Calculated properties

Crystal	System	Functional	Remark	Mean Cl-Al ICOHP for added Cl bonded to 1 Al [eV]	Mean ICOBI per Cl–Al bond, added Cl with 1 Al neighbours
AlN(10-10), with one OH on each top Al and one H on each top N, after replacing 6.5 OH per nm² by Cl	0.93 nm² slab cell	r2SCAN+rVV10	from a provisional projection; the starting surface has a lower form	-7.44	0.86
Cl-covered RuAl(110) at a coverage of 16.0 Cl atoms/nm², starting from the clean surface	1.00 nm² slab cell	r2SCAN+rVV10	a rebuilt layer, which a real surface needn't reach; from a provisional projection; r2SCAN+rVV10's magnetism here may be an artefact	-7.00	0.87